Relaxed structures from a DFT study of S on C's site at the perfect screw dislocation in SiC (F-43m)

They can include metastable forms and reference structures, such as a clean host or a free molecule. Learned potentials proposed many of the starting structures, and made any amorphous part.

The defect in the dipole's cell (C287SSi288), relaxed in r2SCAN:
576
Lattice="16.3671 -15.1168 1.5399 15.8743 15.1168 -1.5401 0 0 12.3218" pbc="T T T"
Si 23.153 7.874 -0.746
C 10.646 7.189 -0.558
C 21.36 7.279 -0.59
Si 10.645 5.304 -0.514
Si 12.427 7.831 -0.456
Si 19.552 10.428 -0.458
C 14.235 4.711 -0.382
C 19.578 4.77 -0.444
Si 16.009 5.361 -0.38
C 16.001 7.248 -0.408
Si 17.779 7.896 -0.439
C 12.425 9.717 -0.423
C 17.772 9.784 -0.395
Si 14.199 10.368 -0.358
Si 14.261 2.825 -0.277
C 14.184 12.254 -0.247
Si 15.944 12.913 -0.218
C 10.922 -0.392 0.046
Si 31.345 0.309 0.023
Si 23.091 0.433 -0.044
C 15.884 14.799 -0.023
Si 4.425 0.369 0.071
Si 10.876 -2.279 0.294
C 4.375 2.248 0.301
Si 27.687 2.784 0.328
C 25.903 2.121 0.418
C 9.127 -2.99 0.523
Si 6.15 2.864 0.507
Si 9.095 -4.816 0.602
C 6.146 4.75 0.588
C 23.415 -5.373 0.67
Si 24.062 5.35 0.695
C 24.065 7.235 0.74
C 7.285 -5.36 0.843
Si 7.946 5.326 0.824
C 7.952 7.215 0.786
Si 25.201 -4.749 0.934
C 22.259 4.788 0.92
Si 9.747 7.819 0.942
C 25.203 -2.813 1.018
Si 22.254 2.93 0.995
Si 20.463 7.911 0.988
C 20.461 9.801 1.037
Si 5.424 -2.135 1.146
C 8.271 -0.462 1.121
C 9.805 2.143 1.075
C 11.553 4.685 1.07
Si 13.333 5.329 1.134
Si 18.682 5.391 1.106
C 13.324 7.216 1.101
C 18.679 7.277 1.084
Si 15.102 7.864 1.134
Si 11.535 10.343 1.107
C 3.652 -2.797 1.204
Si 27.002 -2.247 1.222
C 20.485 2.267 1.203
Si 11.577 2.796 1.177
C 16.907 4.742 1.168
C 15.093 9.75 1.174
Si 16.868 10.401 1.173
C 15.162 2.198 1.299
Si 16.927 2.855 1.271
C 16.841 12.287 1.288
Si 20.472 0.384 1.433
C 26.86 -0.371 1.47
C 18.748 -0.287 1.515
Si 9.948 0.266 1.46
Si 15.221 0.312 1.501
C 5.319 -0.256 1.58
C 13.47 -0.348 1.551
Si 1.755 0.341 1.553
Si 28.666 0.285 1.552
Si 13.515 -2.233 1.743
C 15.411 -12.921 1.752
Si 17.177 -12.267 1.775
C 17.076 -2.829 1.757
Si 18.834 -2.169 1.761
C 28.603 2.166 1.814
Si 3.476 2.873 1.844
C 17.153 -10.381 1.88
Si 13.575 -9.791 1.918
Si 18.928 -9.741 1.943
Si 15.345 -7.255 1.92
C 15.335 -5.367 1.881
Si 17.11 -4.716 1.879
C 11.752 -2.887 1.85
C 11.792 -10.439 1.984
C 13.566 -7.904 1.956
C 18.918 -7.854 1.969
C 20.695 -5.342 2.02
Si 11.763 -4.771 1.957
S 22.537 -2.773 1.989
Si 8.181 -2.248 2.01
Si 9.984 -7.283 2.123
Si 20.7 -7.243 2.068
C 9.985 -5.405 2.122
Si 7 0.442 2.11
C 7.055 2.306 2.101
Si 24.984 2.809 2.097
Si 22.512 -4.983 2.196
C 24.98 4.698 2.163
Si 23.156 7.882 2.334
Si 6.378 -4.693 2.446
C 8.862 4.692 2.436
C 26.116 -5.411 2.488
C 6.386 -2.792 2.541
Si 23.123 0.445 2.477
C 23.178 2.305 2.491
Si 8.862 2.8 2.498
Si 21.361 5.399 2.501
C 10.642 7.205 2.526
C 21.363 7.281 2.494
C 19.58 4.772 2.638
Si 10.648 5.313 2.568
Si 12.425 7.837 2.626
Si 17.778 7.894 2.641
Si 19.55 10.423 2.622
Si 24.594 -2.173 2.681
Si 19.588 2.892 2.74
C 14.231 4.707 2.698
Si 16.007 5.359 2.7
C 16 7.246 2.672
C 12.42 9.725 2.66
C 17.771 9.781 2.685
Si 14.196 10.373 2.725
C 27.899 -2.888 2.756
Si 2.732 -2.173 2.811
C 12.479 2.162 2.779
C 17.827 2.232 2.83
Si 14.253 2.818 2.804
C 14.175 12.26 2.84
Si 29.66 -2.233 2.852
Si 15.939 12.916 2.867
C 29.601 -0.346 3.042
C 21.434 -0.236 3.009
Si 12.532 0.281 3.041
Si 17.865 0.347 3.027
C 10.729 -0.375 3.131
C 2.632 -0.29 3.06
C 16.122 -0.316 3.067
Si 26.098 0.294 3.147
Si 31.353 0.312 3.086
Si 4.367 0.36 3.144
C 15.871 14.802 3.063
C 18.077 -12.89 3.293
Si 14.505 -12.297 3.326
C 14.416 -2.863 3.297
Si 16.173 -2.2 3.261
C 14.478 -10.409 3.434
Si 16.255 -9.76 3.429
C 18.015 -5.337 3.447
Si 14.437 -4.747 3.412
C 19.754 -2.806 3.371
Si 10.833 -2.251 3.374
C 4.373 2.251 3.382
Si 27.705 2.807 3.42
C 19.828 -10.36 3.491
C 16.244 -7.872 3.461
Si 12.67 -7.281 3.513
Si 18.021 -7.228 3.494
C 12.665 -5.398 3.483
Si 19.79 -4.698 3.515
C 24.412 -0.439 3.496
C 25.933 2.159 3.523
Si 10.895 -9.803 3.57
Si 21.609 -9.738 3.635
C 10.89 -7.923 3.617
C 21.609 -7.857 3.645
C 9.045 -2.818 3.599
Si 21.44 -2.05 3.635
Si 6.139 2.919 3.599
Si 9.065 -4.741 3.679
C 6.143 4.779 3.677
Si 23.412 -7.292 3.826
C 23.427 -5.404 3.791
Si 24.058 5.344 3.774
C 24.063 7.232 3.817
C 7.28 -5.343 3.924
Si 7.949 5.331 3.911
C 7.954 7.216 3.877
Si 25.243 -4.834 4.018
C 22.264 4.758 4.005
Si 9.748 7.82 4.045
C 25.319 -3.001 4.137
Si 22.267 2.875 4.083
Si 20.458 7.909 4.068
C 20.454 9.794 4.119
Si 5.425 -2.157 4.224
C 9.786 2.116 4.178
C 11.547 4.675 4.151
C 16.906 4.741 4.248
Si 13.33 5.324 4.214
Si 18.679 5.391 4.186
C 13.323 7.213 4.18
C 18.676 7.275 4.164
Si 15.102 7.863 4.213
Si 11.53 10.337 4.202
C 3.652 -2.807 4.283
Si 27.056 -2.276 4.33
C 20.488 2.267 4.283
Si 11.566 2.781 4.265
Si 16.924 2.855 4.349
C 15.094 9.751 4.253
Si 16.87 10.403 4.252
C 15.159 2.198 4.375
C 16.845 12.29 4.367
Si 20.527 0.399 4.52
C 13.467 -0.352 4.598
C 27.057 -0.386 4.559
C 5.26 -0.29 4.636
C 18.774 -0.281 4.593
Si 1.753 0.342 4.644
Si 15.215 0.311 4.562
Si 28.753 0.287 4.64
Si 6.98 0.416 4.624
Si 9.901 0.24 4.718
C 15.413 -12.919 4.829
C 17.076 -2.828 4.842
Si 13.509 -2.237 4.809
Si 17.18 -12.265 4.853
C 11.747 -2.894 4.906
Si 18.833 -2.166 4.858
C 28.625 2.169 4.895
Si 3.476 2.876 4.928
C 17.156 -10.378 4.96
Si 13.58 -9.784 5.001
Si 18.933 -9.735 5.024
C 13.569 -7.898 5.039
C 18.925 -7.849 5.049
Si 15.347 -7.252 5.002
C 15.336 -5.366 4.963
Si 11.761 -4.775 5.025
Si 17.11 -4.717 4.963
C 11.801 -10.426 5.069
Si 20.708 -7.223 5.15
C 20.705 -5.331 5.096
C 22.5 -2.828 5.127
Si 9.982 -7.286 5.185
C 9.982 -5.407 5.171
Si 22.493 -4.725 5.244
C 24.397 -0.471 5.161
C 7.044 2.237 5.159
Si 24.963 2.806 5.184
C 24.97 4.697 5.245
Si 8.173 -2.3 5.267
Si 23.153 7.873 5.414
Si 6.367 -4.707 5.535
Si 24.313 -2.3 5.522
C 8.854 4.684 5.516
C 26.113 -5.415 5.604
C 6.367 -2.82 5.643
C 8.263 -0.472 5.608
C 23.164 2.244 5.593
Si 8.842 2.792 5.578
Si 10.646 5.302 5.65
Si 21.357 5.401 5.571
C 10.647 7.187 5.607
C 21.36 7.278 5.57
C 19.577 4.77 5.716
Si 12.427 7.83 5.707
Si 17.779 7.898 5.721
C 12.426 9.715 5.742
Si 19.552 10.429 5.703
Si 19.584 2.889 5.818
C 14.235 4.711 5.778
Si 16.008 5.362 5.78
C 16.001 7.249 5.752
C 17.772 9.785 5.766
Si 14.199 10.368 5.806
C 27.897 -2.895 5.872
Si 2.737 -2.167 5.89
C 12.497 2.166 5.86
C 17.821 2.233 5.907
Si 14.259 2.825 5.883
C 14.184 12.253 5.921
Si 15.944 12.913 5.947
Si 29.655 -2.236 5.953
C 2.663 -0.283 6.145
C 16.104 -0.314 6.142
C 21.38 -0.286 6.098
Si 26.032 0.249 6.05
Si 12.614 0.28 6.117
Si 17.858 0.348 6.095
Si 23.101 0.425 6.131
C 15.884 14.799 6.14
C 10.921 -0.393 6.206
C 29.599 -0.35 6.158
Si 31.349 0.311 6.186
Si 4.425 0.371 6.232
Si 16.161 -2.2 6.341
C 18.076 -12.888 6.375
Si 14.515 -12.29 6.408
C 14.401 -2.859 6.375
C 19.765 -2.81 6.449
C 14.484 -10.406 6.515
Si 16.258 -9.757 6.51
C 16.247 -7.871 6.541
C 18.014 -5.339 6.527
Si 14.431 -4.745 6.492
Si 10.874 -2.28 6.454
Si 21.536 -2.153 6.542
C 4.376 2.251 6.462
Si 27.69 2.787 6.49
C 19.83 -10.355 6.573
Si 12.665 -7.278 6.595
Si 18.024 -7.226 6.572
C 12.656 -5.392 6.563
Si 19.79 -4.697 6.591
C 25.907 2.122 6.58
Si 10.888 -9.8 6.651
Si 21.61 -9.722 6.723
C 10.88 -7.91 6.698
C 21.611 -7.84 6.726
C 9.126 -2.99 6.684
Si 6.15 2.867 6.668
C 6.146 4.754 6.748
C 23.404 -5.349 6.843
Si 9.094 -4.817 6.763
Si 23.404 -7.245 6.894
Si 24.061 5.35 6.857
C 7.947 7.227 6.944
C 24.064 7.235 6.901
C 7.284 -5.361 7.003
Si 7.942 5.336 6.984
Si 25.19 -4.746 7.092
C 22.258 4.788 7.079
Si 9.742 7.827 7.102
Si 20.463 7.911 7.148
C 25.173 -2.82 7.178
C 9.806 2.142 7.236
Si 22.252 2.929 7.152
C 11.554 4.684 7.232
C 18.678 7.278 7.243
C 20.461 9.801 7.197
Si 5.424 -2.135 7.307
C 8.271 -0.462 7.282
Si 11.577 2.795 7.339
C 16.906 4.743 7.327
Si 13.333 5.328 7.295
Si 18.68 5.393 7.265
C 13.325 7.214 7.262
Si 15.103 7.863 7.295
C 15.094 9.749 7.336
Si 11.524 10.343 7.267
Si 16.868 10.401 7.334
C 3.652 -2.796 7.365
Si 26.964 -2.25 7.397
C 20.484 2.261 7.356
Si 16.923 2.857 7.43
C 16.843 12.287 7.45
C 15.159 2.199 7.458
C 26.855 -0.374 7.633
Si 9.948 0.265 7.621
Si 20.471 0.373 7.584
C 5.319 -0.255 7.74
C 13.466 -0.349 7.71
C 18.739 -0.289 7.671
Si 1.755 0.342 7.715
Si 15.216 0.312 7.659
Si 28.66 0.283 7.716
C 15.414 -12.919 7.914
Si 17.18 -12.263 7.936
C 17.067 -2.829 7.913
Si 13.509 -2.234 7.9
Si 18.829 -2.177 7.917
C 17.157 -10.377 8.042
C 15.333 -5.368 8.041
Si 17.107 -4.716 8.038
C 11.748 -2.888 8.009
C 28.602 2.164 7.976
Si 3.477 2.877 8.005
C 11.793 -10.438 8.145
Si 13.576 -9.791 8.079
Si 18.932 -9.732 8.104
C 13.566 -7.904 8.117
C 18.927 -7.844 8.13
Si 15.345 -7.255 8.08
Si 11.762 -4.771 8.118
Si 20.711 -7.209 8.228
C 20.707 -5.319 8.176
C 22.502 -2.791 8.209
Si 8.181 -2.249 8.171
Si 9.983 -7.283 8.284
C 9.984 -5.406 8.283
Si 22.496 -4.699 8.319
Si 7 0.443 8.27
C 7.055 2.307 8.261
Si 24.978 2.808 8.26
C 24.978 4.698 8.324
Si 23.156 7.883 8.495
C 26.109 -5.408 8.647
Si 6.378 -4.693 8.607
Si 23.11 0.451 8.638
C 8.863 4.694 8.593
C 6.386 -2.792 8.702
C 23.17 2.312 8.65
Si 8.862 2.801 8.658
Si 10.648 5.315 8.728
Si 21.36 5.4 8.66
C 10.641 7.207 8.685
C 21.363 7.282 8.654
Si 24.299 -2.249 8.764
C 19.578 4.775 8.794
C 16.001 7.245 8.833
Si 12.424 7.837 8.785
Si 17.778 7.894 8.802
C 12.417 9.724 8.818
C 17.771 9.78 8.846
Si 19.551 10.423 8.783
C 27.881 -2.89 8.916
C 12.48 2.162 8.94
Si 19.583 2.896 8.89
C 14.232 4.706 8.859
Si 16.007 5.358 8.861
Si 14.193 10.371 8.884
Si 2.732 -2.173 8.972
Si 29.646 -2.235 9.015
C 17.822 2.235 8.985
Si 14.253 2.818 8.965
C 14.172 12.258 8.996
Si 15.937 12.914 9.026
C 21.418 -0.238 9.143
C 2.633 -0.29 9.222
C 16.113 -0.316 9.222
C 29.595 -0.349 9.205
Si 12.532 0.28 9.202
Si 17.854 0.348 9.176
Si 31.348 0.31 9.248
C 15.869 14.8 9.223
C 10.73 -0.376 9.292
Si 26.063 0.266 9.301
Si 4.367 0.36 9.305
Si 16.158 -2.2 9.412
C 18.078 -12.889 9.454
Si 14.503 -12.298 9.487
C 14.405 -2.865 9.453
C 19.739 -2.805 9.506
Si 10.832 -2.251 9.535
C 4.373 2.251 9.543
C 14.478 -10.41 9.595
Si 16.255 -9.76 9.59
C 16.244 -7.873 9.621
C 12.663 -5.4 9.643
C 18.009 -5.338 9.607
Si 14.433 -4.748 9.572
Si 21.495 -2.114 9.558
C 24.378 -0.46 9.634
Si 27.696 2.798 9.58
C 19.83 -10.357 9.652
Si 10.893 -9.805 9.731
Si 12.668 -7.283 9.674
Si 18.022 -7.226 9.652
Si 19.783 -4.69 9.658
C 25.922 2.146 9.682
Si 21.61 -9.728 9.793
C 10.888 -7.924 9.778
C 21.609 -7.846 9.801
Si 9.065 -4.741 9.84
C 9.045 -2.819 9.76
Si 6.139 2.92 9.758
C 6.142 4.78 9.834
C 23.408 -5.363 9.922
Si 24.057 5.345 9.935
Si 23.4 -7.249 9.965
C 7.952 7.222 10.02
C 24.063 7.232 9.978
C 7.28 -5.343 10.085
Si 7.947 5.335 10.063
Si 25.217 -4.816 10.168
C 25.252 -2.988 10.248
Si 22.261 2.879 10.239
C 22.262 4.762 10.166
Si 9.744 7.827 10.199
Si 20.459 7.909 10.229
C 9.786 2.116 10.338
C 11.548 4.675 10.311
Si 18.68 5.39 10.346
C 13.323 7.213 10.34
C 18.677 7.274 10.325
C 20.454 9.794 10.28
C 3.653 -2.807 10.444
Si 5.426 -2.157 10.385
C 20.479 2.28 10.428
Si 11.567 2.781 10.426
C 16.906 4.741 10.409
Si 13.33 5.324 10.375
Si 15.102 7.862 10.374
C 15.094 9.75 10.413
Si 11.526 10.338 10.356
Si 16.87 10.402 10.413
Si 27.002 -2.28 10.469
C 15.16 2.198 10.537
Si 16.925 2.855 10.509
C 16.845 12.289 10.526
Si 20.504 0.415 10.626
C 27.039 -0.392 10.716
C 18.758 -0.278 10.738
Si 15.216 0.311 10.722
C 13.468 -0.352 10.76
C 5.261 -0.29 10.797
Si 1.752 0.341 10.805
Si 28.737 0.28 10.798
Si 6.981 0.416 10.785
Si 9.902 0.24 10.879
C 15.411 -12.921 10.99
Si 17.178 -12.266 11.014
C 17.051 -2.827 10.988
Si 13.509 -2.238 10.97
Si 18.798 -2.164 10.962
C 17.155 -10.379 11.121
C 15.332 -5.367 11.124
Si 17.104 -4.717 11.118
C 11.747 -2.894 11.068
C 28.619 2.164 11.055
Si 3.475 2.873 11.088
C 11.797 -10.431 11.229
Si 13.577 -9.788 11.162
Si 18.932 -9.736 11.184
C 13.567 -7.901 11.199
C 18.924 -7.849 11.21
Si 15.345 -7.254 11.162
Si 11.761 -4.776 11.186
C 22.487 -2.825 11.239
Si 9.982 -7.286 11.346
Si 20.707 -7.221 11.305
C 9.982 -5.407 11.332
C 20.698 -5.329 11.253
C 24.373 -0.471 11.31
C 7.044 2.238 11.319
Si 24.959 2.804 11.341
Si 22.482 -4.716 11.383
Si 8.175 -2.3 11.428
C 24.969 4.696 11.406
Si 6.368 -4.707 11.696
Si 24.293 -2.297 11.658
Si 8.842 2.793 11.736
C 8.853 4.686 11.672
Si 21.358 5.401 11.733
C 26.107 -5.406 11.759
C 6.368 -2.82 11.805
C 8.264 -0.471 11.769
C 23.159 2.25 11.753
C 27.888 -2.895 12.01
C 12.498 2.166 12.021
Si 19.585 2.889 11.977
Si 2.737 -2.168 12.05
Si 29.65 -2.237 12.103
C 17.824 2.232 12.069
C 21.339 -0.201 12.213
Si 26.021 0.245 12.205
Si 21.31 -2.019 12.323
C 29.595 -0.352 12.314
C 2.663 -0.284 12.305
C 16.107 -0.314 12.304
Si 12.616 0.28 12.28
Si 17.86 0.348 12.251
C 18.074 -12.89 12.536
C 14.403 -2.859 12.538
Si 16.162 -2.199 12.5
Si 14.509 -12.294 12.568
C 19.689 -2.815 12.565
C 14.481 -10.409 12.675
C 19.828 -10.359 12.734
Si 16.255 -9.76 12.67
C 16.244 -7.874 12.702
Si 18.02 -7.229 12.73
C 12.656 -5.393 12.725
C 18.009 -5.343 12.687
Si 14.431 -4.745 12.653
Si 19.778 -4.701 12.734
Si 10.887 -9.801 12.812
Si 12.665 -7.279 12.755
Si 21.608 -9.73 12.881
C 10.88 -7.911 12.859
C 21.608 -7.848 12.884
Si 23.41 -7.275 13.044
